Calculated properties

r2SCAN+rVV10 run on orthorhombic LaYO₃(001) with an orthorhombic Co₂Si(001) overlayer (remark: this method failed a lab check: work of separation) finished: work of separation = 2.03 J m-2
r2SCAN+rVV10 run on baddeleyite-type ZrO₂(1̄11)/Ag(001) interface finished: interface distance d_int = 1.93 Å
r2SCAN+rVV10 run on rock-salt ErAs(100) with a fcc Pt(100) overlayer finished: work of separation = 3.35 J m-2, minimum interfacial distance = 2.71 Å, work function of Pt minus that of ErAs = 1.65 eV
DFT (r2SCAN) run on CoGa₂Al₆ in P6̄2m, hexagonal finished: D_calc = 4.25 g/cc, energy relative to the most stable decomposition products = 54 meV/atom, cohesion energy = 3.67 eV per atom, density of states at the Fermi level = 0.26 per eV per atom